intermetallic Sr₃Ca₄Zn in No. 123, neutral interstitial C (Cᵢ), 32-atom cell, from the pure elements | LDA (remark: doubtful: it includes the strain energy of another functional's geometry) | energy of formation 0.6 eV